Simulation summary

We ran PBEsol on Ni2ZnCa2 (#71) (+1.6% biaxial strain in the (100) plane, other dimensions held) and found that its calculated band gap is 0.0 eV.